Computed values

Task: estimate the OFR2 result for the (100) surface of Cr4Ru (space group I4/m) (12.8 Å film).
Answer: N(E) within ~0.2 eV of E$_{F}$ 1.079 states/eV per atom

Q: What does HSE06 give for the Au$_{5}$Cu(10$\bar{1}$0) surface (space group No. 189) (12.7 Å film)?
A: The N(E) within ~0.2 eV of E$_{F}$ is 0.219 states/eV per atom.

Task: estimate the LDA result for the Ti$_{2}$Nb(001) surface (space group No. 139) (13.1 Å film).
Answer: N(E) within ~0.2 eV of E$_{F}$ 1.767 states/eV per atom

Q: What does LDA give for the Ti$_{5}$Rh$_{4}$Pd(101) surface (space group No. 123) (11.5 Å film)?
A: The N(E) within ~0.2 eV of E$_{F}$ is 1.008 states/eV per atom.